First-principles data

trigonal LaMg₂Sb₂ (space group P3̄m1, no. 164); r2SCAN+rVV10; interband ε2 (0.5 eV) 1.8; interband ε2 (0.75 eV) 3.8; interband ε2 (1 eV) 11; interband ε2 (1.25 eV) 3.6; interband ε2 (1.5 eV) 3.4; interband ε2 (2 eV) 4.9
Mn2FeB2 (space group Cmmm); r2SCAN; interband ε2 (0.5 eV) 54; interband ε2 (0.75 eV) 49; interband ε2 (1 eV) 44; interband ε2 (1.25 eV) 39; interband ε2 (1.5 eV) 32; interband ε2 (2 eV) 20
tetragonal Sc₂Pd₈As (space group P4/mmm, no. 123); r2SCAN; interband ε2 (0.5 eV) 24; interband ε2 (0.75 eV) 15; interband ε2 (1 eV) 16; interband ε2 (1.25 eV) 33; interband ε2 (1.5 eV) 31; interband ε2 (2 eV) 33
orthorhombic TiTaCr (space group Imma, no. 74); r2SCAN; interband ε2 (0.5 eV) 80; interband ε2 (0.75 eV) 43; interband ε2 (1 eV) 37; interband ε2 (1.25 eV) 37; interband ε2 (1.5 eV) 41; interband ε2 (2 eV) 29
hexagonal ordered Mg₀.₉₃₇₅Zn₀.₀₆₂₅ (space group P6̄m2, no. 187); r2SCAN; interband ε2 (3 eV) 2.3; interband ε2 (5 eV) 0.42
tetragonal Ca₄YSe₅ (space group I4/mmm, no. 139); r2SCAN+rVV10; interband ε2 (0.5 eV) 0.04; interband ε2 (0.75 eV) 12; interband ε2 (1 eV) 4.3; interband ε2 (1.25 eV) 1.7; interband ε2 (1.5 eV) 1.0; interband ε2 (2 eV) 0.44
rhombohedral Sr₃MgPd₈ (space group R3m, no. 160); r2SCAN; interband ε2 (3 eV) 9.5; interband ε2 (5 eV) 5.5
tetragonal CaAg₂Au₂ (space group I4/mmm, no. 139); r2SCAN; interband ε2 (3 eV) 4.8; interband ε2 (5 eV) 4.9